Calculated properties

We ran PBE0@PBE on alpha-quartz SiO2 and found that its calculated bandgap is 8.44 eV. Experiment gives it a band gap of 9.0 eV (quartz, approximate).

When TiZrBa2O6 (space group P4/mmm, No. 123) (ε_[110] = -1%, uniaxial) is calculated with PET-MAD-S 1.6 (machine-learned potential), the average volume per atom is 13.8 Å^3/atom.

We ran r2SCAN meta-GGA on CrMoO6 (space group Amm2, No. 38) and found that its longest Cr bond length in the first coordination shell is 1.772 angstrom.

We ran DFT-LDA on PtPdFe2 (space group Pmmm) and found that its magnetization M is 1.63 μB/atom.

We ran DFT (PBEsol) on K2TaBiO6 (space group Amm2) and found that its density of states N(E) averaged over approximately EF ± 0.2 eV is 0.268 states/eV per atom, its Hill-averaged shear modulus GH is 78.61 GPa, its Young's modulus E in the Hill approximation is 191.0 GPa, its Voigt-Reuss-Hill Poisson ratio ν_VRH is 0.215, its polycrystalline longitudinal sound velocity is 5.630 km s⁻¹ and its aggregate shear-wave velocity VS is 3.392 km s⁻¹.

We ran GFN1-xTB (tight binding) on SnSi5C6 (space group C2, No. 5) (pressure: 15 GPa) (remark: doubtful) and found that its effective mass of electrons is 0.42 m0.

We ran DFT (PBEsol) on LT-PtTiGe (ε_biax = +1% in the (111) plane) and found that its average volume per atom is 17.5 Å^3/atom.

When ordered Mg0.875Zn0.125O (space group Cmmm, No. 65) (ε_[100] = -0.75%, uniaxial) is calculated with rigid-ion Morse (force field), the average volume per atom is 9.4 Å^3/atom.

We ran DFT (PBEsol) on MgMnSeTe (space group Pm) and found that its average volume per atom is 21.9 Å^3/atom.

We ran DFT (PBEsol) on In4AlSb5 (space group Imm2) and found that its average volume per atom is 33.5 Å^3/atom.

We ran DFT (PBEsol) on TiCdPr2O6 (space group Fm-3m, No. 225) and found that its average volume per atom is 12.9 Å^3/atom.

When beta-AlGaO3 is calculated with DFT (PBEsol), the lattice parameter along the a axis is 12.02 angstrom, the unit-cell edge length b is 2.963 angstrom, the c is 5.728 angstrom, the density is 4.859 g/cm^3, the mean nearest-neighbour (NN) spacing is 1.847 angstrom and the β angle of the conventional unit cell is 104.2 degrees.

We ran DFT-LDA on tetragonal SiS2 (space group I-42d) and found that its frequency of the lowest Γ-point optical mode (negative values denote imaginary frequencies) is 119.4 cm^-1.

When WHfO4 (space group P21, No. 4) (biaxially strained by +3% in the (001) plane, cell otherwise fixed) is calculated with DFT (PBE), the mean nearest-neighbour (NN) spacing is 2.097 angstrom, the shortest Hf nearest-neighbour distance is 2.093 angstrom and the longest Hf bond length in the first coordination shell is 2.240 angstrom.

When willemite-II Si3N4 is calculated with PET-OMAD-S (machine-learned potential), the Hill-averaged shear modulus GH is 141.3 GPa, the Young's modulus E in the Hill approximation is 356.8 GPa and the structural energy difference relative to the P63/m form is 80.62 meV atom⁻¹. As measured, Si3N4 (phase not stated) has a shear modulus of 119 GPa. As measured, Si3N4 (β, P63/m) has a Young's modulus of 300 GPa (ceramic).

When GaTlOSe (space group Pmm2, No. 25) is calculated with DFT (PBEsol), the density of states N(E) averaged over approximately EF ± 0.2 eV is 0.192 states/eV per atom and the mean magnitude of the group velocity on the Fermi surface is 9.050 10⁵ m/s.